* N4PtSc6 [I4/mmm]: r2SCAN enthalpy of formation -1.82 eV per atom
* BiCa5O5 [P4/mmm]: rev-vdW-DF2 enthalpy of formation -2.79 eV per atom